DFT (LDA) gives Sn₂CGe [P6₃mc, #186] (ε_biax = -3.6% in the (101̄0) plane) a density of states N(E) averaged over approximately EF ± 0.2 eV of 0.141 states/eV per atom, a strain-induced change in total energy of 30.52 meV atom⁻¹ and a mean in-plane normal stress in the tension-positive convention of -6.831 GPa. rVV10 predicts that 3R-tantalum disulfide (uniaxially strained by -2% along [0001]) has a density of states N(E) averaged over approximately EF ± 0.2 eV of 0.825 states/eV per atom, an avg. Fermi velocity vF of 2.477 10⁵ m/s, a strain-induced change in total energy of 1.493 meV atom⁻¹ and an applied uniaxial stress (σ > 0 for tension) of -1.262 GPa. DFT-PBEsol gives MgTiCuZn [F4̄3m, #216] (ε_biax = +3% in the (110) plane) a density of states N(E) averaged over approximately EF ± 0.2 eV of 0.546 states/eV per atom, an avg. Fermi velocity vF of 4.048 10⁵ m/s, a strain-induced change in total energy of 17.17 meV atom⁻¹ and a mean in-plane normal stress in the tension-positive convention of 5.743 GPa. DFT-PBEsol gives Sc₃Pd₂Ni [P4/mmm, #123] (under uniaxial strain of -3% in the [110] direction, other dimensions fixed) a density of states N(E) averaged over approximately EF ± 0.2 eV of 0.623 states/eV per atom and an applied uniaxial stress (σ > 0 for tension) of -5.820 GPa.